Computed values

With r²SCAN on HSE06 geometries, we obtain for C on Si's site next to C on Si's site in beta-Si3N4 (P63/m) (charge +1, spin 1/2, about Cs symmetry, nucleus: N with 1 C at 1.53 Å and 2 Si at 1.76 to 1.77 Å, 2.41 Å from the atom with the most spin, mean of 2 alike) (remark: the sign means little, as η is near 1) a ¹⁴N nuclear quadrupole coupling constant of -3.96 MHz.
Calculations on Al on N's site in wurtzite AlN (P63mc) (charge -1, spin 1/2, about Cs symmetry, nucleus: N with 4 Al at 1.86 to 1.91 Å, 3.15 Å from the atom with the most spin, mean of 2 alike) with DD-PBE0 on HSE06 geometries (remark: the sign means little, as η is near 1) yield a ¹⁴N nuclear quadrupole coupling constant of 0.41 MHz.
Calculations on a nickel-on-gallium substitution in wurtzite GaN (No. 186) (charge 0, spin 3/2, about C3v symmetry, nucleus: N with 1 Ni at 1.95 Å and 3 Ga at 1.95 Å, 1.95 Å from the atom with the most spin, mean of 4 alike) with r²SCAN on HSE06 geometries yield a ¹⁴N nuclear quadrupole coupling constant of 0.15 MHz and a N↑ − N↓ in the atom's Voronoi cell of 0.229 electrons.